According to DFT-LDA, MnLi₅ (No. 65) (keeping the MnPt₅ lattice) has a near-Fermi-level density of states (DOS, window half-width ≈ 0.2 eV) of 0.744 states/eV per atom, a spin polarization near the Fermi level of -45.25 % and a maximum atom-resolved spin moment of 3.655 μB.
At the r2SCAN meta-GGA level, Al₅P₃BiSb (No. 160) (applied [11̄00]–[0001] shear of +1.8%) shows a near-Fermi-level density of states (DOS, window half-width ≈ 0.2 eV) of 0.048 states/eV per atom, a strain energy of 0.792 meV/atom and a shear stress of 0.581 GPa.
According to r2SCAN+SOC, CsCl-type NiMn (+1.5% uniaxial strain parallel to [001]) has a near-Fermi-level density of states (DOS, window half-width ≈ 0.2 eV) of 0.508 states/eV per atom, a maximum atom-resolved spin moment of 3.846 μB and a maximum magnitude of the site-projected orbital moment of 0.048 μB.
At the GGA-PBEsol level, MoAl (No. 194) shows a near-Fermi-level density of states (DOS, window half-width ≈ 0.2 eV) of 0.658 states/eV per atom and a mean magnitude of the group velocity on the Fermi surface of 5.751 10⁵ m/s.